## FeCr₃S₄ (I-42m, tetragonal)
PBEsol results
remark: doubtful
magnetic moment per atom: 0.99 μB per atom

## ZnAg2Mn2O6 (R-3)
PBEsol results
magnetic moment per atom: 0.55 μB per atom

## Au₅Mo (P-62m, hexagonal), (0001) in-plane biaxial strain of +2%, no out-of-plane cell relaxation
PBEsol results
magnetic moment per atom: 0.14 μB per atom

## AlNiMn₆ (Pm-3, cubic)
r²SCAN results
magnetic moment per atom: 2.82 μB per atom

## Ni₈Pt₂Co (C2/m, monoclinic), (010) in-plane biaxial strain of +0.5%
HISS results
magnetic moment per atom: 0.92 μB per atom

## CuCo₅Ag₂ (Cmmm, orthorhombic)
LDA results
magnetic moment per atom: 1.01 μB per atom

## ZnV2O4 (R3m), spins alternating (11-20) planes
vdW-DF2 results
remark: doubtful: the cells may be in different spin or electronic states, so their differences needn't come from the stated change
magnetic moment per atom: 0.02 μB per atom

## Ruddlesden–Popper V₂Sr₃O₇
PBEsol results
magnetic moment per atom: 0.01 μB per atom

## SnMn₃Sc₈N₂ (Amm2, orthorhombic)
PBEsol results
magnetic moment per atom: 0.51 μB per atom

## Au₅Cr (C2/m, monoclinic)
optB88-vdW results
magnetic moment per atom: 0.00 μB per atom

## Ga₂Co₄FeMn (R3m, rhombohedral), R3m-ordered, unlike-pair fraction 50%
r²SCAN results
magnetic moment per atom: 1.25 μB per atom

## AlRuBi₂O₆ (R-3, rhombohedral), (0001) in-plane biaxial strain of +0.5%
PBEsol results
magnetic moment per atom: 0.10 μB per atom

## Tl₂IrSbO₈ (Cmmm, orthorhombic)
LAK results
magnetic moment per atom: 0.17 μB per atom

## PrKS₂ (R-3m, rhombohedral), (0001) in-plane biaxial strain of +0.8%
vdW-DF2 results
magnetic moment per atom: 0.50 μB per atom

## Al₂Co₂AuFeTi₂ (P-4m2, tetragonal), (001) in-plane biaxial strain of -0.75%
PBEsol results
magnetic moment per atom: 0.00 μB per atom

## Ni₆Pd₂Fe (C2/m, monoclinic)
WC results
magnetic moment per atom: 0.83 μB per atom